First-principles data

Q: What does optB88-vdW give for Cl substituting for Se (site 2 of 2) in Na2PdSe2 (Cmc21) (12.5% Cl) (remark: doubtful)?
A: The net spin moment of the cell is 0.333 μB and the largest spin moment on one atom is 0.082 μB.

Q: What does LDA give for a substitutional hafnium impurity at the strontium site in scheelite-type strontium molybdate(VI) (on 1 of 4 sublattice sites)?
A: The net spin moment of the cell is 0.000 μB and the largest spin moment on one atom is 0.000 μB.

Q: What does LDA give for a neutral vacancy on the indium sublattice (site 3 of 3) in In3Al4P6As (Cm) (42-atom host supercell) (remark: doubtful: the moment doesn't fit the electron count, so bands are partly filled on this k-mesh)?
A: The net spin moment of the cell is 0.641 μB and the largest spin moment on one atom is 0.184 μB.

Task: estimate the PBEsol+D3 result for a neutral vacancy on the gallium sublattice (next to 1 Ga and 3 P) in Ga3P2As (C2/m) (36-atom host supercell) (remark: doubtful).
Answer: net spin moment of the cell 0.318 μB and largest spin moment on one atom 0.035 μB